First-principles data

formula	system	functional	remark	result
a-HfO2 (6.7 OH/nm²)	reaction O-H* + Hf(NEtMe)4 → O-Hf(NEtMe)3* + HNEtMe (Hf(NEtMe)4 = tetrakis(ethylmethylamido)hafnium) at a full inhibitor layer of ethanol (bound by EtOH + OH* → C2H5O* + H2O; 5.9 per nm²), 10 Pa gas pressure, 1.19 nm² cell	transition-state theory on HSE06-D3(BJ)//r2SCAN+rVV10	not checked against measurements; a lower path may exist; crowded by its periodic images; from a constrained structure, not a true saddle; one patch of a glass that a learned potential made; with estimated vibrations	log10 of the rate constant of the reaction from the adsorbed state in s⁻¹ (250 °C) -43.6
distorted cubic TaN(100), bare	reaction MoO2Cl2 → MoO2Cl* + Cl* at a full inhibitor layer of aniline (bound by aniline → C6H6N* + ½ H2; 3.9 per nm²), less one molecule per cell,, 10 Pa gas pressure, 1.54 nm² cell	transition-state theory on r2SCAN+rVV10	not checked against measurements; from a constrained structure, not a true saddle; its electronic state is in doubt; the ideal slab's distortion is peculiar to this cell; with estimated vibrations	log10 of the net rate per site in s⁻¹, ignoring competing reactions (250 °C) 4.1; log10 of the net rate per site in s⁻¹, ignoring competing reactions (400 °C) 4.1; log10 of the net rate per site in s⁻¹, ignoring competing reactions (550 °C) 4.0
clean (100)-oriented TiN surface	GaCl3 adsorbed on a full inhibitor layer of aniline (bound by aniline → C6H6N* + ½ H2; 4.5 per nm²), less one molecule per cell,, A = 1.78 nm² per cell	optB88-vdW//r2SCAN+rVV10	not checked against measurements	molecular adsorption energy (negative if bound) -1.75 eV
a-Si3N4 with 4.3 NH2/nm² and 4.3 NH/nm²	reaction [C6H12BO2]* + Ru(tmm)(CO)3 → [C6H12BO2]Ru(tmm)(CO)2* + CO (Ru(tmm)(CO)3 = tricarbonyl(trimethylenemethane)ruthenium) at a full inhibitor layer of pinacolborane (bound by HBpin + H* → BC6H12O2* + H2; 1.7 per nm²), 10 Pa gas pressure, 1.16 nm² cell	transition-state theory on ωB97M-V//r2SCAN+rVV10	not checked against measurements; its edge-sharing tetrahedra may be unusually reactive; one patch of a glass that a learned potential made; the slab has a lower form; with estimated vibrations	log10 of the net rate per site in s⁻¹, ignoring competing reactions (150 °C) -15.6; log10 of the net rate per site in s⁻¹, ignoring competing reactions (250 °C) -12.6; log10 of the net rate per site in s⁻¹, ignoring competing reactions (350 °C) -10.6
amorphous MoO3 with 4.1 OH per nm² (a model of molybdenum's native oxide)	reaction O-H* + MoCl5 → O-MoCl4* + HCl at a full inhibitor layer of pyridine (bound by pyridine → C5H4N* + H*; 2.0 per nm²), 1.46 nm² cell	HSE06-D3(BJ)//r2SCAN+rVV10	not checked against measurements; a structure isn't fully relaxed; one patch of a glass that a learned potential made	reaction energy (from the separated reactants to the separated products) -1.40 eV
amorphous Al2O3 with no terminating surface groups	bis(ethylcyclopentadienyl)ruthenium adsorbed on a full inhibitor layer of aniline (bound by aniline → C6H6N* + H*; 2.7 per nm²), A = 1.11 nm² per cell	optB88-vdW//r2SCAN+rVV10	not checked against measurements; one patch of a glass that a learned potential made	molecular adsorption energy (negative if bound) -1.65 eV
alpha-cristobalite SiO2(101) with a surface Cl concentration of 4.9 atoms nm⁻²	reaction MoCl5 → MoCl4* + Cl* (opening one of the surface's Si-O bonds), 10 Pa gas pressure, 1.63 nm² cell	transition-state theory on optB88-vdW//r2SCAN+rVV10	r2SCAN+rVV10 missed its lab check on sticking probabilities; a lower path may exist; the product can fall back, so it assumes a further step that takes 1 s; with estimated vibrations	log10 of the net rate per site in s⁻¹, ignoring competing reactions (150 °C) -34.1; log10 of the net rate per site in s⁻¹, ignoring competing reactions (250 °C) -27.9; log10 of the net rate per site in s⁻¹, ignoring competing reactions (350 °C) -24.4; log10 of the net rate per site in s⁻¹, ignoring competing reactions (450 °C) -22.7
Si(100)-2×1 fully covered by H–Si–Si–OH dimers with the same orientation along the row	reaction Si-H* + Ru(dmbd)(CO)3 → Si-Ru(CO)3(dmbd·H)* (Ru(dmbd)(CO)3 = tricarbonyl(2,3-dimethylbutadiene)ruthenium), 10 Pa gas pressure, 1.18 nm² cell	transition-state theory on optB88-vdW//r2SCAN+rVV10	r2SCAN+rVV10 missed its lab check on sticking probabilities; the saddle may be that of another motion; with estimated vibrations	log10 of the rate constant of the reaction from the adsorbed state in s⁻¹ (250 °C) -0.6
bare W(110)	reaction Ta(NtBu)(NMe2)3 → C10H26N4Ta* + H* (by C-H scission; Ta(NtBu)(NMe2)3 = (tert-butylimido)tris(dimethylamido)tantalum) at a full inhibitor layer of butanethiol (bound by BuSH → C4H9S* + ½ H2; 6.1 per nm²), less one molecule per cell,, 1.48 nm² cell, gas at 10 Pa	transition-state theory on optB88-vdW//r2SCAN+rVV10	not checked against measurements; from a constrained structure, not a true saddle; the reference layer relaxed to a lower form; with estimated vibrations	Arrhenius activation energy of the reaction from the adsorbed state (250 °C) 2.92 eV; log10 of the rate constant of the reaction from the adsorbed state in s⁻¹ (250 °C) -19.0; log10 of the reaction probability per collision (250 °C) -30.5
bare Ru(0001) slab	reaction TiI4 → TiI3* + I* at a full inhibitor layer of aniline (bound by aniline → C6H6N* + ½ H2; 1.9 per nm²), A = 1.57 nm² per cell	r2SCAN+rVV10	not checked against measurements; other bonds change too; the inhibitors move aside, over an unknown barrier	reaction energy (from the separated reactants to the adsorbed products) -4.72 eV
bare Mo(110) slab	reaction [C6H6N]* + Si(OH)(OtBu)3 → OH* + [C6H6N]Si(OtBu)3* (Si(OH)(OtBu)3 = tris(tert-butoxy)(hydroxy)silane) at a full inhibitor layer of aniline (bound by aniline → C6H6N* + ½ H2; 2.6 per nm²), less one molecule per cell,, A = 1.54 nm² per cell	r2SCAN+rVV10	-	Bader charge of the reacting Mo atom at the transition state 0.31 e; Bader charge of the reacting N atom at the transition state -1.41 e; Bader charge of the reacting Si atom at the transition state 3.29 e; Bader charge of the reacting O atom at the transition state -1.28 e
bare Cu(111)	reaction Ru(EtCp)2 → C14H17Ru* + H* (by C-H scission; Ru(EtCp)2 = bis(ethylcyclopentadienyl)ruthenium) at a full inhibitor layer of 1,2-ethanedithiol (bound by ethanedithiol → C2H5S2* + ½ H2; 6.1 per nm²), less one molecule per cell,, 1.48 nm² cell, gas at 10 Pa	transition-state theory on optB88-vdW//r2SCAN+rVV10	not checked against measurements; assumes that the H is carried off; the inhibitors move aside, over an unknown barrier; the reference layer relaxed to a lower form; with estimated vibrations	log10 of the net rate per site in s⁻¹, ignoring competing reactions (150 °C) -9.5; log10 of the net rate per site in s⁻¹, ignoring competing reactions (250 °C) -7.8; log10 of the net rate per site in s⁻¹, ignoring competing reactions (350 °C) -6.6
native oxide of tungsten, modeled as amorphous WO3 with 4.1 OH per nm²	reaction C6H11O* + H* → C6H12O at a full inhibitor layer of 3-hexyne (bound by hexyne + H* → C6H11*; 2.7 per nm²), A = 1.46 nm² per cell	transition-state theory on HSE06-D3(BJ)//r2SCAN+rVV10	r2SCAN+rVV10 missed its lab check on layers' densities and losses; one patch of a glass that a learned potential made	Arrhenius activation energy of the forward reaction (250 °C) 1.82 eV; log10 of the rate constant of the forward reaction in s⁻¹ (250 °C) -4.9; log10 of the reverse rate constant in s⁻¹ (250 °C) -0.2; Arrhenius activation energy of desorption of the gaseous product (250 °C) 1.14 eV; log10 of the rate constant of desorption of the gaseous product in s⁻¹ (250 °C) 8.3
disordered RuO2 layer on Ru(0001), with 3.8 OH per nm² (a model of ruthenium's native oxide)	H2O adsorbed on a full inhibitor layer of butanethiol (bound by BuSH + OH* → C4H9S* + H2O; 3.8 per nm²), 1.57 nm² cell	transition-state theory on optB88-vdW//r2SCAN+rVV10	r2SCAN+rVV10 missed its lab check on layers' densities and losses; its electronic state is in doubt; one patch of a glass that a learned potential made	Arrhenius activation energy of molecular desorption (250 °C) 0.68 eV; log10 of the rate constant of molecular desorption in s⁻¹ (150 °C) 9.1; log10 of the rate constant of molecular desorption in s⁻¹ (250 °C) 10.7; log10 of the rate constant of molecular desorption in s⁻¹ (350 °C) 11.8; log10 of the rate constant of molecular desorption in s⁻¹ (450 °C) 12.5
amorphous Ta2O5 (4.7 OH/nm²) after O-H* + RuCp2 → O-Ru(C5H5)* + CpH	reaction Ru(C5H5)* + H2 → RuH(C5H5)* + H* (with that H on an atom that held the fragment), 10 Pa gas pressure, 1.27 nm² cell	transition-state theory on ωB97M-V//r2SCAN+rVV10	not checked against measurements; a bond of the adsorbed molecule is much longer than in the gas; one patch of a glass that a learned potential made; the adsorbed and transition states count from slightly different forms of the surface; the product can fall back, so it assumes a further step that takes 1 s; the slab has a lower form	log10 of the net rate per site in s⁻¹, ignoring competing reactions (150 °C) -11.9; log10 of the net rate per site in s⁻¹, ignoring competing reactions (250 °C) -11.6; log10 of the net rate per site in s⁻¹, ignoring competing reactions (350 °C) -11.4; log10 of the net rate per site in s⁻¹, ignoring competing reactions (450 °C) -11.3
Si0.5Ge0.5(100)(2×1) at 1 ML H coverage (one H on each dimer atom)	reaction Ge-H* + SiCl4 → Ge-Cl* + SiHCl3, A = 1.22 nm² per cell	rev-vdW-DF2//r2SCAN+rVV10	not checked against measurements; one random arrangement of the alloy	reaction energy (from the separated reactants to the adsorbed products) -0.29 eV; reaction energy (from the separated reactants to the separated products) 0.00 eV; desorption energy of the gaseous product 0.29 eV